1. interstitial O near the interface of amorphous HfO2 on amorphous InGaZn4O7, 0.5 Å into the amorphous InGaZn4O7 from interface 1, bonded to 1 Ga + 1 In + 2 Zn at charge 0, bonded to 1 Ga + 1 In + 2 Zn at charge -2: DFT-HSE06 (remark: one site in one model; the defect moves or rebonds away from this site; this method missed its lab check) isotropic 17O hyperfine splitting constant of the atom bearing the most spin density, in the -1 charge state -65.7 MHz
2. an N dangling bond (backed by three Ga) with S in place of the N near the interface of SiO2 on the polar faces of Al0.25Ga0.75N, 1.1 Å into the Al0.25Ga0.75N from interface 2, the N face, (000-1), of Al0.25Ga0.75N against SiO2: DFT-HSE06 (remark: one site in one model; this method missed its lab check) isotropic 17O hyperfine splitting constant of the atom bearing the most spin density, in the +1 charge state -79.0 MHz
3. Zn_Hf point defect close to the interface of amorphous HfO<sub>2</sub> on amorphous InGa<sub>3</sub>Zn<sub>2</sub>O<sub>8</sub>, 0.9 Å into the amorphous HfO2 from interface 2, at a site bonded to 6 O: DFT-HSE06 (remark: one site in one model; this method missed its lab check) isotropic 17O hyperfine splitting constant of the atom bearing the most spin density, in the +1 charge state -50.6 MHz
4. interstitial-type O defect near the interface of an orthorhombic Hf<sub>0.5</sub>Zr<sub>0.5</sub>O<sub>2</sub>(100) layer on non-crystalline Al<sub>2</sub>O<sub>3</sub>, 4.7 Å into the orthorhombic Hf0.5Zr0.5O2 from interface 2, bonded to 1 Hf + 2 Zr at charge 0, bonded to 2 Hf + 2 Zr at charge -2: DFT-HSE06 (remark: one site in one model; the defect moves or rebonds away from this site; its depth differs with its charge; this method missed its lab check) isotropic 17O hyperfine splitting constant of the atom bearing the most spin density, in the -1 charge state -66.7 MHz
5. Mg on Ga's site near the interface of amorphous Al2O3 on amorphous InGaZnO4, 0.2 Å into the amorphous InGaZnO4 from interface 2, at a site bonded to 5 O: DFT-HSE06 (remark: one site in one model; this method missed its lab check) isotropic 17O hyperfine splitting constant of the atom bearing the most spin density, in the 0 charge state -65.4 MHz